crystal & case & method & remark & binding energy of the Ir 4f7/2 photoemission line (zero at the Fermi level, calibrated using one measured line) [eV] & XPS chemical shift of Ir 4f7/2 from the substrate component [eV] \\
\hline
bare (111)-oriented iridium surface & surface Ir atom (bonded to 9 Ir, and to P of the adsorbate; 0.2 Å above the adsorbate-free surface's top heavy atom) beside intact adsorbed PCl3, coverage 0.98 × 10¹⁴ cm⁻² & RPBE ΔSCF on r2SCAN+rVV10 geometries & its lab check passed, but had no case like this; at best metastable, as a reacted form is lower & 60.82 & 0.01 \\